Crystal & Case & Functional & Remark & Result \\
\hline
(101)-oriented alpha-cristobalite SiO$_{2}$ with a silanol number of 4.9 OH/nm2 (all single silanols) & reaction O-Al(iBu)2* + H2O → O-Al(iBu)(OH)* + isobutane (co-reactant's ligand exchange; following O-H* + Al(iBu)3 → O-Al(iBu)2* + isobutane; the grafted Al is bonded to one O and one OH of the surface), 1.63 nm² cell & transition-state theory on RPBE//r2SCAN+rVV10 & r2SCAN+rVV10 missed its lab check on barriers & log10 of the rate constant of crossing the barrier in s⁻¹ (from the adsorbed state, 400 °C) 7.8 \\
β-Si3N4(0001) with 6.0 NH2 and 6.0 NH per nm² & etch step (*N)2(*NH)Ge(NH2) + HCl(g) → (*N)2(*NH)GeCl + NH3(g) (HCl replacing NH2; Ge in place of the reacting Si atom), 1.50 nm² cell & transition-state theory on r2SCAN+rVV10 & this method missed its lab check on barriers; a higher saddle may lie on the way; a proton is already shared or passed in the adsorbed state; the saddle covers only a later part of the step & log10 of the rate constant of crossing the barrier in s⁻¹ (from the adsorbed state, 25 °C) -8.9; log10 of the rate constant of crossing the barrier in s⁻¹ (from the adsorbed state, 250 °C) 0.5; log10 of the rate constant of crossing the barrier in s⁻¹ (from the adsorbed state, 600 °C) 5.6 \\